First-principles data

SrCu3O4 [Pm-3n]
functional: r2SCAN+U
Cu–O nearest-neighbor distance: 2.01 Å
Sr–O nearest-neighbor distance: 2.46 Å

RbLiErCl5 [C2/c]
functional: r2SCAN+rVV10
Li–Cl nearest-neighbor distance: 2.35 Å
Er–Cl nearest-neighbor distance: 2.60 Å
Rb–Cl nearest-neighbor distance: 3.21 Å

SrMgAgGe2 [I-4m2]
functional: r²SCAN
distance between nearest germanium atoms: 2.49 Å
Ag–Ge nearest-neighbor distance: 2.72 Å
Mg–Ge nearest-neighbor distance: 2.72 Å
Sr–Ge nearest-neighbor distance: 3.36 Å

CsNaNpF6 [P-31c]
functional: r²SCAN
Np–F nearest-neighbor distance: 2.17 Å
Na–F nearest-neighbor distance: 2.31 Å
Cs–F nearest-neighbor distance: 3.03 Å

MgCr2Te4 [Fd-3m]
functional: r2SCAN+rVV10
Cr–Te nearest-neighbor distance: 2.76 Å
Mg–Te nearest-neighbor distance: 2.76 Å

MoRh6Ga [P4/mmm]
functional: r²SCAN
Mo–Rh nearest-neighbor distance: 2.68 Å
distance between nearest rhodium atoms: 2.68 Å
Rh–Ga nearest-neighbor distance: 2.70 Å

C18H18N2O [P-1]
functional: r2SCAN+rVV10
C–H nearest-neighbor distance: 1.08 Å
C–N nearest-neighbor distance: 1.32 Å
C–O nearest-neighbor distance: 1.35 Å
distance between nearest carbon atoms: 1.37 Å

Rb2TlRhF6 [Fm-3m]
functional: r²SCAN
Rh–F nearest-neighbor distance: 1.99 Å
Tl–F nearest-neighbor distance: 2.56 Å
Rb–F nearest-neighbor distance: 3.23 Å

ScMg8 [I4/mmm]
functional: r²SCAN
distance between nearest magnesium atoms: 3.11 Å
Sc–Mg nearest-neighbor distance: 3.14 Å

Cu2Ge(PO4)2(OH)2·4H2O [P2_1/c]
functional: r2SCAN+U
H–O nearest-neighbor distance: 0.97 Å
P–O nearest-neighbor distance: 1.53 Å
Ge–O nearest-neighbor distance: 1.85 Å
Cu–O nearest-neighbor distance: 1.95 Å

C40 VSi2 [P6222]
functional: r²SCAN
distance between nearest silicon atoms: 2.46 Å
V–Si nearest-neighbor distance: 2.49 Å

MnC6H2O4N2·2H2O [P-1]
functional: r2SCAN+rVV10
O–H nearest-neighbor distance: 0.98 Å
C–H nearest-neighbor distance: 1.08 Å
C–O nearest-neighbor distance: 1.24 Å
C–N nearest-neighbor distance: 1.33 Å
Mn–O nearest-neighbor distance: 2.15 Å

Cu5Ge [R32]
functional: r²SCAN
distance between nearest copper atoms: 2.56 Å
Cu–Ge nearest-neighbor distance: 2.57 Å

RbNaUBr6 [P-31c]
functional: r2SCAN+U
U–Br nearest-neighbor distance: 2.80 Å
Na–Br nearest-neighbor distance: 2.97 Å
Rb–Br nearest-neighbor distance: 3.45 Å

LaAuZnGa2 [I-4m2]
functional: r²SCAN
distance between nearest gallium atoms: 2.49 Å
Au–Ga nearest-neighbor distance: 2.59 Å
Zn–Ga nearest-neighbor distance: 2.59 Å
La–Ga nearest-neighbor distance: 3.33 Å

EuSn2O2(OH)2 [P2_1]
functional: r2SCAN+rVV10
O–H nearest-neighbor distance: 0.97 Å
Sn–O nearest-neighbor distance: 2.06 Å
Eu–O nearest-neighbor distance: 2.41 Å

ScAu5 [P-62m]
functional: r²SCAN
distance between nearest gold atoms: 2.86 Å
Sc–Au nearest-neighbor distance: 2.91 Å

Zr2V3Ge4 [P2_1/c]
functional: r²SCAN
V–Ge nearest-neighbor distance: 2.46 Å
Zr–Ge nearest-neighbor distance: 2.73 Å

Hg5In4Cl4 [C2/m]
functional: r2SCAN+rVV10
In–Cl nearest-neighbor distance: 2.72 Å
Hg–In nearest-neighbor distance: 2.98 Å
distance between nearest mercury atoms: 3.02 Å

Sr2BiSnS5 [Cmc2_1]
functional: r2SCAN+rVV10
Sn–S nearest-neighbor distance: 2.43 Å
Bi–S nearest-neighbor distance: 2.59 Å
Sr–S nearest-neighbor distance: 3.02 Å

Sc2Ge3 [Immm]
functional: r²SCAN
distance between nearest germanium atoms: 2.49 Å
Sc–Ge nearest-neighbor distance: 2.86 Å

C10H18CaO5 [P-1]
functional: r2SCAN+rVV10
H–O nearest-neighbor distance: 0.97 Å
H–C nearest-neighbor distance: 1.09 Å
C–O nearest-neighbor distance: 1.25 Å
Ca–O nearest-neighbor distance: 2.33 Å

SrNiCuSi [P-3m1]
functional: r²SCAN
Cu–Si nearest-neighbor distance: 2.37 Å
Ni–Si nearest-neighbor distance: 2.37 Å
Sr–Ni nearest-neighbor distance: 2.94 Å

K3PuV2O8 [C2/m]
functional: r2SCAN+U
V–O nearest-neighbor distance: 1.67 Å
Pu–O nearest-neighbor distance: 2.33 Å
K–O nearest-neighbor distance: 2.65 Å

Dy3GaO6 [Cmc2_1]
functional: r²SCAN
Ga–O nearest-neighbor distance: 1.83 Å
Dy–O nearest-neighbor distance: 2.20 Å

PdCu6Au [P-6m2]
functional: r²SCAN
distance between nearest copper atoms: 2.53 Å
Cu–Au nearest-neighbor distance: 2.62 Å
Pd–Cu nearest-neighbor distance: 2.62 Å

Ba3Mn2TaO9 [C2/m]
functional: r2SCAN+U
Mn–O nearest-neighbor distance: 1.94 Å
Ta–O nearest-neighbor distance: 1.97 Å
Ba–O nearest-neighbor distance: 2.75 Å

NbMnCoAl [F-43m]
functional: r²SCAN
Mn–Al nearest-neighbor distance: 2.56 Å
Nb–Co nearest-neighbor distance: 2.56 Å
Nb–Mn nearest-neighbor distance: 2.56 Å

In4Sn5Bi [P4/mmm]
functional: r²SCAN
In–Sn nearest-neighbor distance: 3.32 Å
distance between nearest bismuth atoms: 3.42 Å

Rb3Pm2DyO6 [C2/m]
functional: r²SCAN
Dy–O nearest-neighbor distance: 2.32 Å
Pm–O nearest-neighbor distance: 2.39 Å
Rb–O nearest-neighbor distance: 2.91 Å

VMnP [Pnma]
functional: r²SCAN
Mn–P nearest-neighbor distance: 2.27 Å
V–P nearest-neighbor distance: 2.44 Å

Rb3ErY2S6 [C2/m]
functional: r2SCAN+rVV10
Er–S nearest-neighbor distance: 2.74 Å
Y–S nearest-neighbor distance: 2.76 Å
Rb–S nearest-neighbor distance: 3.29 Å